Computed values

compound & space group & theory & computed min. direct gap [eV] \\
\hline
Ba4SbBiO & I4mm & r2SCAN0+SOC & 1.582 \\